Co8Si2VGe (Pm) / PBEsol / avg. distance from Ge to its 10 NNs: 2.415 Å / avg. distance from V to its 10 NNs: 2.414 Å